Calculated properties

Crystal	System	Functional	Remark	Result
fluorinated bixbyite Y2O3(111), with 3.1 bridging F per nm²	O atom (in C2H3O2; bonded to C, and to 2 Y of the surface) of reacted acetic acid (split into C2H3O2 (on Y) and H (on O)), coverage 0.52 per nm²	r2SCAN+rVV10	other products may be lower	bond length O-C 1.29 Å; shortest bond length O-Y (to the surface) 2.55 Å; longest bond length O-Y (to the surface) 2.58 Å; height above the adsorbate-free surface's top heavy atom 0.1 Å
clean (101)-oriented anatase-type TiO2 surface	O atom (bonded to C, and to Ti of the surface; one of 2 alike) of intact adsorbed W(CO)6, coverage 0.86 per nm²	r2SCAN+rVV10	-	bond length O-C 1.15 Å; bond length O-Ti (to the surface) 2.57 Å; height above the adsorbate-free surface's top heavy atom 1.6 Å
α-cristobalite SiO2(101) slab with single (Q3) silanols at a coverage of 4.9 nm⁻²	O atom (in C10H28GeO2SbSi2; bonded to C and Ge; accepting an H bond from O; one of 2 alike) of the adsorbed product of the step O-Ge(OEt)3* + Sb(SiMe3)3 → O-Ge(OEt)2(Sb(SiMe3)2)* + SiMe3(OEt) (earlier: Ge(OEt)4 binds at O-H and loses OEt as EtOH), coverage 0.61 per nm²	r2SCAN+rVV10	the product may have lower forms	bond length O-C 1.44 Å; bond length O-Ge 1.80 Å; hydrogen-bond length from H to its acceptor (accepted from O) 1.78 Å; height above the adsorbate-free surface's top heavy atom 1.9 Å
Si(111), with one H on each top Si atom	O atom (in C3H7O; bonded to C, and to Si of the surface) of reacted acetone (turned into C3H7O (with H from the slab, on Si)), coverage 0.87 per nm²	r2SCAN+rVV10	other products may be lower	bond length O-C 1.44 Å; bond length O-Si (to the surface) 1.65 Å; height above the adsorbate-free surface's top heavy atom 1.7 Å
fluorinated monoclinic HfO2(001) surface with 7.6 bridging F atoms per nm²	O atom (bonded to C, and to Hf of the surface) of intact adsorbed acetic acid, coverage 0.95 per nm²	r2SCAN+rVV10	one of several forms of this termination; the surface is metastable, as it has a lower form	bond length O-C 1.25 Å; bond length O-Hf (to the surface) 2.18 Å; height above the adsorbate-free surface's top heavy atom 0.9 Å
hydroxylated wurtzite ZnO(10-10) with 3.0 terminal OH, 3.0 bridging OH and 3.0 H2O per nm²	O atom (in CHO2; bonded to C; accepting 2 H bonds from O) of reacted HCOOH (split into CHO2 (on Zn) and H (on O)), coverage 0.75 per nm²	r2SCAN+rVV10	other products may be lower	bond length O-C 1.25 Å; shortest hydrogen-bond length from H to its acceptor (accepted from O) 1.62 Å; height above the adsorbate-free surface's top heavy atom 0.8 Å